Simulation summary

bare Cu(111) slab, surface Cu atom (bonded to 9 Cu, and to S of the adsorbate; 0.1 Å above the adsorbate-free surface's top heavy atom) beside intact adsorbed MeSH, coverage 1.14 × 10¹⁴ cm⁻² by r2SCAN+rVV10 → shortest Cu-Cu bond distance 2.54 Å, length of the longest copper–copper bond 2.58 Å, Cu–S bond length to the adsorbate 2.31 Å